Q: What does r2SCAN+rVV10 give for the ligand transfer O* + TiF4 → O-TiF3* + F*, which hands F to a top Zn atom (originally bonded to 3 O) on pristine wurtzite ZnO(10-10) (periodic surface cell, 1.34 nm² in area) (remark: the saddle may be that of another motion)?
A: The fluorine-zinc distance in the transition-state geometry, for the bond that forms is 1.92 Å, the titanium-oxygen distance in the transition-state geometry, for the bond that forms is 1.95 Å, the titanium-fluorine distance in the transition-state geometry, for the bond that breaks is 3.44 Å and the lower bound on the imaginary frequency of the transition state is 40 cm-1.